Formula & Space group & Functional & Remark & Enthalpy of formation [eV atom⁻¹] \\
\hline
CoRhBr$_6$ & R$\bar{3}$, no. 148 & optPBE-vdW & doubtful: it includes the strain energy of another functional's geometry & -0.55 \\
La$_5$InSe$_4$ & I4/m, no. 87 & SG4 & - & -1.68 \\
ZrRhPdCu & Pmmm, no. 47 & DFT (LDA) & - & -0.67 \\
TlInAl$_2$Po$_4$ & P4/mcc, no. 124 & AM05 & doubtful: it includes the strain energy of another functional's geometry & -0.19 \\
Au$_5$BiO$_5$ & C2/m, no. 12 & DFT (LDA) & doubtful: it includes the strain energy of another functional's geometry & -0.13 \\
Lu$_2$SiSe & R$\bar{3}$m, no. 166 & r²SCAN+D3(BJ)-ATM & - & -1.41 \\
Pu4BiPb3 & Pm-3m & rVV10 & not the ground state & -0.09 \\
Cu3In2Sb & Amm2 & DFT-r2SCAN & - & 0.15 \\
Cs2SnBrCl3I2 & Cm & PET-OMat-S (machine-learned potential) & - & -1.43 \\
CoCu$_4$Al$_2$ & I4mm, no. 107 & DFT-r2SCAN & - & 0.02 \\
BaScSiF & P4/nmm, no. 129 & DFT-HSE06 & doubtful: it includes the strain energy of another functional's geometry & -1.89 \\
HgZnSSe & P6$_3$mc, no. 186 & MACE-MPA-0 (machine-learned potential) & - & -0.45 \\
CaAu$_5$Ge$_2$ & Immm, no. 71 & DFT-PBEsol & - & -0.28 \\
NbMo$_2$Te$_6$ & C2/m, no. 12 & PET-OMat-S (machine-learned potential) & doubtful: it includes the strain energy of another functional's geometry & -0.28 \\
Ti$_3$Ni & Pm$\bar{3}$n, no. 223 & RPA@r²SCAN & doubtful: it includes the strain energy of another functional's geometry & -0.14 \\
EuAgAl$_3$ & I4mm, no. 107 & PET-OMat-S (machine-learned potential) & - & -0.34 \\